TlAgCdS2 in P2/c, on the lattice of KAgCdS2 by r2SCANh → calculated bandgap 2.19 eV